DFT results

MoW3Se4Te4 [Pm], (001)-plane biaxial strain: +3% / r²SCAN+rVV10 / density of states within about 0.4 eV of the Fermi level: 0.294 states/eV per atom